First-principles data

DD-PBE0 on HSE06 geometries predicts that the (Sc$_{\mathrm{Hf}}$ + Ti$_{\mathrm{Hf}}$) complex in monoclinic hafnium oxide (charge 0, spin 1/2, about C1 symmetry, nucleus: Sc with 7 O at 2.12 to 2.32 Å, part of the defect, 2.19 Å from the atom with the most spin) (remark: a lower, rearranged state exists) has a net spin on the atom (in its Voronoi cell) of -0.008 electrons.